Calculations on a recoiling Si atom in Si [Fd-3m] (bonded to 4 Si, 144-atom cell at 0 K, kicked along [-1 0.19 0], 47° from pointing at a bonded neighbour, on a line that passes 1.5 Å from the Si atom 4.3 Å ahead, one trajectory after a recoil of 22.6 eV) with r2SCAN molecular dynamics yield a t(E_pot,max) of 101.0 fs, a displacement of the primary knock-on atom from its lattice site at maximum potential energy of 3.81 Å and a minimum Si–Si pair separation r_min attained in the simulation box of 1.76 Å. With r2SCAN+rVV10, we obtain for a shorted capacitor of wurtzite AlN (0001) between N-ended NbN(111) electrodes (8 cation planes thick, rock-salt NbN strained to fit the film, abrupt single-domain model) (remark: not checked against measurements; an electrode reconstructed) a bulk-normalized out-of-plane polarization at the film's midplane of 98 %. Calculations on the point defect Fe_i in zinc-blende Si0.5Ge0.5 (an ordered alloy, charge 0, spin 1, about Td symmetry, nucleus: Si with 4 Ge at 2.40 Å, 8.2 Å from the atom with the most spin, mean of 24 alike) with PBEsol on HSE06 geometries yield a spin-up minus spin-down electron count in the atom's Voronoi cell of -0.001 electrons. With rev-vdW-DF2, we obtain for CH2CH(CH)O/Pt(111) (remark: some starts fell apart, so it may be short-lived) a q_ads (Bader) of -0.38 e, an adsorption-induced work function change at a coverage of one adsorbate per 1.29 nm² of -0.44 eV and a highest harmonic wavenumber of the adsorbate of 3009 cm-1. Calculations on the reaction TaCl4(NC4H8)(g) + e⁻ → TaCl3(NC4H8)⁺(g) + Cl(g) + 2e⁻ (ligand: pyrrolidino) with B2GP-PLYP-D3(BJ)//ωB97X-D3(BJ) (remark: not checked against measurements) yield a 0 K thermochemical threshold energy of 10.12 eV. With a collision-limit estimate on PBE0-D3(BJ) with Lindemann falloff, we obtain for the gas-phase reaction SiH2(CH3)2 → SiH(CH3)2 + H (remark: not checked against measurements) a lg(k_upper / s⁻¹) at 300 °C, 100 Pa of N2 of -16.6. With optB88-vdW on rev-vdW-DF2 geometries, we obtain for an ordered monolayer of the carboxylic acid C12H24O2 (R-COOH → RCOO* + ½ H2, R = undecyl) on pristine Cu(111) (4.55 molecules/nm², 1 per cell) (remark: not checked against measurements; noisy by about 0.05 eV) a work function of the bare surface of 5.06 eV. Calculations on gaseous WF4(NH2)⁻ (triplet, anion of: amidotetrafluorotungsten) with B2GP-PLYP-D3(BJ)//ωB97X-D3(BJ) (remark: the singlet is spin-contaminated, so the true gap is probably about twice this) yield an E(singlet) − E(triplet) of 0.29 eV. With DD-RSH-CAM, we obtain for the point defect Sr_Hf in monoclinic HfO2 [P21/c] a shortest Sr–O bond length, q = +2 of 2.29 Å, a displacement of Sr from the lattice site in charge state +2 of 0.74 Å, a shortest Sr–O bond length, q = +1 of 2.24 Å, a displacement of Sr from the lattice site in charge state +1 of 0.24 Å, a shortest Sr–O bond length, q = 0 of 2.26 Å and a displacement of Sr from the lattice site in charge state 0 of 0.18 Å. Calculations on the aqueous equilibrium [TaO(OH)3(H2O)2] + CH4N2O ⇌ [Ta(CH4N2O)(OH)5] + H2O (ligand, in any protonation state: urea) with ωB97M-V/SMD//B3LYP-D4 with 12 explicit outer waters plus a DLPNO-CCSD(T) correction found without them (remark: not checked against measurements, and ωB97M-V/SMD's mean absolute error on binding constants is 1.8 log units) yield a base-10 logarithm of the equilibrium constant at 25 °C of -3.8. Calculations on the reaction Hf* + 4 F* + 3 CH4(g) → Hf vacancy + HfF(CH3)3(g) + 3 HF(g) at a top Hf atom (originally bonded to 6 F) on amorphous-state HfOF2 (1.39 nm² slab cell) with RPBE//r2SCAN+rVV10 (remark: r2SCAN+rVV10 missed its lab check on which materials etch; one site of one small amorphous model) yield a total reaction energy per atom removed of 7.78 eV. With HSE06-D3//r2SCAN+rVV10, we obtain for atomic O adsorbed on bare α-quartz SiO2(0001), closed by siloxane bridges (coverage 0.70 per nm²) (remark: not checked against measurements) a ΔE_ads (negative means binding) of -0.06 eV and an adsorption energy with respect to 1/2 O2(g) of 2.65 eV. With r2SCAN+rVV10, we obtain for the reaction O-H* + hexyne → O-(hexyne·H)* (hexyne = 3-hexyne) on hydroxylated ZrO2(-111) in the monoclinic phase, with 4.5 bridging OH/nm² (in-plane cell area 1.33 nm²) (remark: not checked against measurements) a ΔE_rxn (separated reactants → adsorbed products, surface annealed) of -1.25 eV. With HSE06-D3(BJ)//r2SCAN+rVV10, we obtain for the etch step (*N)3SiF + H2O(g) → (*N)2SiF(OH) + *NH (H2O breaking the Si-N back bond) on amorphous Si3N4 with 4.3 NH2 and 4.3 NH per nm² (at the Si that starts bonded to F at 1.61, N at 1.74, N at 1.74 and N at 1.75 Å, whose 1.74 Å bond breaks, 1.16 nm² cell) (remark: r2SCAN+rVV10 missed its lab check on barriers; a lower path may exist; its edge-sharing tetrahedra may be unusually reactive; one patch of a glass that a learned potential made; one site of one small amorphous model; the surface is metastable, as it has a lower form) an intrinsic activation barrier (referenced to the adsorbed reactants) of 2.24 eV, a ΔE_TS vs. isolated reactants of 1.66 eV and an activation energy of the reverse reaction of 2.30 eV. Calculations on a Ti atom (in C4H12N2Ti; bonded to 2 N, and to 4 Ru of the surface) of the adsorbed product of the step Ti(NMe2)3* → Ti(NMe2)2* + NMe2* (earlier: Ti(NMe2)4 dissociates at its bond to NMe2) on bare Ru(0001) (coverage 0.99 per nm²) with r2SCAN+rVV10 (remark: the product may have lower forms) yield a shortest Ti–N bond of 1.94 Å, a d_max(Ti–N) of 2.04 Å, a shortest adsorbate–surface Ti–Ru distance of 2.40 Å, a maximum Ti–Ru bond distance to the substrate of 3.33 Å and a height along the surface normal, measured from the adsorbate-free slab's topmost heavy atom of 2.0 Å. Calculations on NH3 adsorbed on the hydroxylated (0001) surface of α-Al2O3 carrying 5.1 terminal and 5.1 bridging OH per nm² (adsorbed without dissociation, 0.73/nm²) with rev-vdW-DF2//r2SCAN+rVV10 (remark: not checked against measurements; at best metastable, as a reacted form is lower in r2SCAN+rVV10; a bond of the surface opens) yield a ΔE_ads (negative means binding) of -1.08 eV.